amorphous SiO2 surface with 4.1 OH groups per nm², band of the C-C stretch of CH3 bonded to C (mixed with the N-C stretch of CH3 bonded to N; the higher in wavenumber of 2 such; one mode per cell) at the reacting site before the step O-H* + O-Hf(NEtMe)3* → (O)2Hf(NEtMe)2* + HNEtMe (earlier: Hf(NEtMe)4 binds at O-H and loses NEtMe as HNEtMe), A_cell = 1.5 nm² / PBEsol (remark: not checked against measurements; one small patch, and a learned potential made the glass) / IR band intensity per simulation cell (electric field along the surface normal) 5.5 km/mol
S vacancy with added N near the interface of amorphous SiO2 on monolayer MoS2, 1.5 Å from interface 1 in monolayer MoS2 / r2SCAN+rVV10 (remark: one site in one model; the same calculation in HSE06 missed its lab check) / energy separation from the monolayer MoS2 VBM up to the (0/-1) transition level 0.63 eV
the aqueous cleavage of the Si-Si bond of Si(OH)3-SiF3 (a cluster model of silicon) by F⁻, 3 further explicit waters, etchant at 1 mol/L, associative path / ωB97M-V/C-PCM//B3LYP-D4 (remark: this method missed its lab check; the change with temperature is unreliable) / log10 of the reaction rate per bond in 1/s from the Eyring equation at 80 °C with 1 M etchant 8.6
BaSnO3 (Pm-3m), cleavage on the (110) plane, cubic perovskite structure, a cut that shares one atomic plane's atoms between the two sides, with O outermost on both sides / HSE06 on r2SCAN geometries (remark: not checked against measurements; may depend on the slab's thickness) / relaxed W_sep (1×1 cell, total for the two surfaces) 2.62 J/m2
ordered Mg0.5Zn0.5Se (P-4m2, No. 115), Na_Zn, chemically ordered alloy / r2SCAN+rVV10 with HSE06 band edges (remark: a further charge may be stable; this method missed its lab check) / highest thermodynamically stable charge state 0.00 e / lowest stable charge state q -1 e
TiC (Fm-3m, No. 225), Ge_C, chemical potentials bounded by the elemental phases or spontaneous vacancy formation, competing compounds not considered / optB86b-vdW on r2SCAN geometries (remark: not checked against measurements) / Ge impurity formation energy in the Ti-rich limit, referenced to bulk Ge 2.63 eV / Ge impurity formation energy in the C-rich limit, referenced to bulk Ge 3.49 eV
wurtzite ZnO with Mn on 4.17% of the cation sites, stress-free, one quasi-random Zn46Mn2O48 cell, uniform polarization reversal through the layered hexagonal structure / HSE06 on r2SCAN+rVV10 geometries (remark: not checked against measurements; a structure has almost no gap, so the k-mesh may be too coarse) / switching barrier E_b 126.8 meV per formula unit
Ge(100)-(2×1) surface made up of H–Ge–Ge–OH dimers with all OH groups on one side of the row, band of the N-C stretch of CH3 bonded to N (mixed with the N-C stretch of CH2 bonded to C and N; the higher in wavenumber of 2 such; 3 modes per cell) at the reacting site after the step O-H* + Hf(NEtMe)4 → O-Hf(NEtMe)3* + HNEtMe, A_cell = 1.3 nm² / rev-vdW-DF2 (remark: the product may have lower forms) / mean bond length ⟨r⟩ of the stretching bonds 1.458 angstrom
the reaction Ir(acac)3* → Ir(CH3C(O)CHC(CH2)O)(acac)2* + H* on Ir(100), acac: acetylacetonate / harmonic transition-state theory on optB88-vdW//rev-vdW-DF2 (remark: the same calculation in rev-vdW-DF2 missed its lab check on barriers) / log10 of the forward rate coefficient in s⁻¹ at 200 °C 6.2 / log10 of the forward rate coefficient in s⁻¹ at 300 °C 7.4 / log10 of the forward rate coefficient in s⁻¹ at 400 °C 8.2 / log10 k_b (s⁻¹ per site, unit coverages) at 300 °C -5.7 / log10 γ at 300 °C, γ = reaction probability per gas-surface collision 0.0
an extra Ge atom in amorphous TiO2, charge +4, Fermi level at mid-gap, mean over cells' lowest sites / r2SCAN+rVV10 on r2SCAN geometries (remark: not checked against measurements; a learned potential made the glass) / E_sol (ref. bulk Ge) -3.49 eV / dissolution energy with respect to a free Ge atom -7.55 eV
amorphous InZnO_x (In/Zn = 5/1), O atom (bonded to 2 In and 2 Zn; 3.28 Å from the defect) at an O vacancy holding one H (charge +1; as H on metal; the missing O was bonded to 3 In; nearest metals In at 1.9 Å, In at 2.0 Å, In at 2.1 Å, Zn at 3.5 Å and In at 3.5 Å) / r²SCAN (remark: such values missed their lab check; a learned potential made the glass) / ¹⁷O quadrupole coupling C_Q (eQV_zz/h) 2.12 MHz / asymmetry parameter η of the electric field gradient tensor 0.76
the reaction Al(CH3CH(CH2)CH3)2(CH2CHCH2)* → Al(CH3CH(CH2)CH3)2* + CH2CHCH2* on Al-terminated Ni2Al3(10-11) / optB88-vdW//rev-vdW-DF2 (remark: the same calculation in rev-vdW-DF2 missed its lab check) / forward activation barrier from the adsorbed reactant 0.03 eV / transition-state level on the energy profile, with the gas-phase reactant as zero -2.50 eV
decomposition step of surface-bound cyclic C(CHCH)CHCHCHCH to cyclic C(CHC)CHCHCHCH plus adsorbed H on Al/Ru-terminated RuAl(110) / harmonic transition-state theory on rev-vdW-DF2 (remark: this method missed its lab check on barriers) / log10 of the forward rate coefficient in s⁻¹ at 200 °C 8.2 / log10 of the forward rate coefficient in s⁻¹ at 300 °C 9.0 / log10 of the forward rate coefficient in s⁻¹ at 400 °C 9.7 / log10 k_b (s⁻¹ per site, unit coverages) at 300 °C 7.1
Zr adatom at a close-packed Nb(110) step / transition-state theory on r2SCAN+rVV10 with PBEsol's prefactor (remark: this method missed its lab check on barriers; the slab's magnetism may be an artefact) / jump rate per path parallel to the step at its foot, 25 °C 3.5e+07 s⁻¹ / jump rate per path parallel to the step at its foot, 100 °C 3.2e+08 s⁻¹ / jump rate per path parallel to the step at its foot, 250 °C 3.9e+09 s⁻¹ / jump rate per path parallel to the step at its foot, 400 °C 1.6e+10 s⁻¹
the aqueous cleavage of the Si-N bond of SiF3-NHSi(CH3)3 (a cluster model of SiCN) by HF with H3O⁺, 3 further explicit waters, etchant at 1 mol/L, its parts already together, associative path / PBE0-D3(BJ)/SMD//B3LYP-D4 (remark: this method missed its lab check; the change with temperature is unreliable; another path, with a much lower barrier, may be taken instead; ωB97M-V's Si-N barriers are far below those from measured etch rates) / common logarithm of the transition-state theory (TST) rate per bond per second with 1 molar pre-associated etchant at 80 °C 3.5
the reaction MoF6* → MoF5* + F* on Si-terminated tetragonal MoSi2(112) precovered with 19.4 Mo per nm², 1.24 nm² cell / optB88-vdW//rev-vdW-DF2 (remark: the same calculation in rev-vdW-DF2 missed its lab check on clean surfaces' barriers; it binds differently on the clean surface; the clean surface's value is doubtful; further bonds break past the saddle) / ΔΔE_TS (covered − clean, each vs. gas phase) -3.22 eV
interstitial-type O defect near the boundary of non-crystalline Al2O3 on non-crystalline InGaZn4O7, 0.7 Å into the amorphous Al2O3 from interface 1, bonded to 1 Al + 3 Zn at charge +1, bonded to 1 Al + 1 Ga + 1 Zn at charge -2 / HISS (remark: one site in one model; a metastable level in HSE06; the defect moves or rebonds away from this site; not converged with the cell's size; its depth differs with its charge; the same calculation in HSE06 missed its lab check) / (+1/-1) charge transition level above the a-InGaZn4O7 VBM 1.77 eV
heavily doped Si (Fd-3m) with Cd substituting for 1.56% of the host atoms (7.7×10²⁰ cm⁻³), neutral dopants in a periodic supercell, undoped r2SCAN lattice parameters, without SOC / HSE06 on r2SCAN geometries (remark: not checked against measurements; its carriers are neither clearly free nor bound; the valence band edge is ill-defined) / calculated average energy above E_v of the dopant-induced gap band in the majority-spin channel 0.05 eV / calculated lower edge of the majority-spin in-gap impurity band relative to the VBM -0.21 eV / calculated E_top − E_VBM of the majority-spin in-gap impurity band 0.27 eV / in-gap impurity band filling (majority spin) 100 % / weight of the majority-spin in-gap impurity states on the Cd site 13 % / projection of the spin-up (majority) in-gap impurity band onto the atoms adjacent to Cd 24 %
V_O near the a-SiO2/β-Ga2O3(-201) interface, β-Ga2O3 side of interface 2, 3.0 Å deep, site bound to 4 Ga atoms / TASK (remark: one site in one model; includes a wider rearrangement of the stack; not converged with the cell's size; the same calculation in HSE06 missed its lab check) / effective correlation energy U (negative for negative-U behavior), charge state +1 -2.14 eV
AlN (P63mc), cleavage through a sheet of Zn on Al sites in the (10-10) plane, wurtzite structure, 1.62 Zn per nm² or 1 per 4 primitive cells of the plane, neutral cell, cut between atomic planes 1.79 Å apart, with Al and N outermost on both sides, with Zn on the relaxed surface after cleaving / r²SCAN / Zn Bader charge 1.08 e / d_min(Zn-N) 1.927 angstrom / height h_Zn above the highest host surface atom -0.11 angstrom / local magnetic moment on Zn 0.03 μ_B
solid Fe(C13H12O) (C13H12O has SMILES [O-]C(CC[c-]1cccc1)=C1C=CC=C1), molecular crystal, space group P21/c, 4 formula units per primitive cell / PBE0-D4//rev-vdW-DF2 (remark: the same calculation in rev-vdW-DF2 missed its lab check on differences between like compounds) / vibrationless sublimation energy Δ_subE at 0 K 101.8 kJ/mol / heat of sublimation at 298 K (approximated as static energy − 2RT) 96.8 kJ/mol / D4 contribution to ΔE_sub (static) 95.4 kJ/mol
amorphous InZnO_x (In/Zn = 2/1), O atom (bonded to 3 In and 1 Zn; 2.58 Å from the defect) at interstitial H (charge -1; as a hydroxyl; nearest metals Zn at 2.1 Å, Zn at 2.4 Å, In at 2.7 Å, In at 2.8 Å and In at 2.9 Å) / LAK on r2SCAN geometries (remark: such values missed their lab check; a learned potential made the glass; it may ionize in a larger cell; metals trap two of the electrons, and in HSE06 such forms are almost never as stable as charge +1) / ¹⁷O quadrupole coupling C_Q (eQV_zz/h) 1.28 MHz
surface reaction Ti(CH3)Cl2_ads → Ti(CH3)Cl_ads + Cl_ads on Ti5Si3(0001), Si/Ti termination / rev-vdW-DF2 (remark: this method puts whole depositions too far uphill; the program warned about an electronic state) / reaction energy with each species adsorbed separately -0.55 eV
N on O's site with added H near the interface of amorphous Al2O3 on β-Ga2O3(-201), 1.1 Å into β-Ga2O3 from interface 1 / HSE06 (remark: one site in one model; a metastable level; the passivant doesn't stay bonded at the defect; includes a wider rearrangement of the stack; its depth differs with its charge; this method missed its lab check) / defect transition energy (+2/+1) measured upward from the top of the β-Ga2O3 valence band 2.19 eV